DFT results

At the r2SCAN+rVV10 level, monoclinic LaSbAs₂ [Cm] shows a real part of the relative permittivity at 633 nm of 12 and a dielectric loss factor ε″ at 633 nm wavelength of 19.
According to DFT (r2SCAN), orthorhombic Mg₆Au₂Al [Immm] has an E_form of -0.32 eV/atom.
According to DFT (r2SCAN), rhombohedral Ba₂MgB₆O₁₂ [R3̄] has an elastic constant C15 of 4.6 GPa.
At the DFT (r2SCAN) level, monoclinic Na₃Pr(BO₃)₂ [P2₁/c] shows an elastic constant C46 of -6.3 GPa.